{"formula": "CrMoP₂", "sg": "P3̄m1, No. 164", "xc": "OFR2", "remark": "doubtful: it includes the strain energy of another functional's geometry", "energy relative to the P-6m2 order with 12% unlike pairs [meV/atom]": -2.253}